{"formula": "6-cation-layer rutile (P42/mnm) GeO₂(110) slab in vacuum", "case": "2×1 cell, bare, 2 La_Ge + 1 V_O per 36 Å² cell, dopants in the second cation layer", "xc": "PBEsol on r2SCAN+rVV10 geometries", "remark": "not checked against measurements", "solution energy (taking up hexagonal La2O3 and giving off rutile GeO2) [eV per La]": 0.516, "doping-induced shift of the dopant-side vacuum level relative to the far-side vacuum level [eV]": -1.48}
{"formula": "a free-standing (101) film of 6 cation layers cut from anatase (I41/amd) TiO2", "case": "2×1 cell, bare, doped with 2 La for Ti and 1 O vacancy per 39 Å² cell, dopants in the middle layers", "xc": "LDA on r2SCAN+rVV10 geometries", "remark": "not checked against measurements", "solution energy (taking up hexagonal La2O3 and giving off rutile TiO2) [eV per La]": 0.762, "magnitude of the doping-induced change in the vacuum-level step [eV]": 0.49}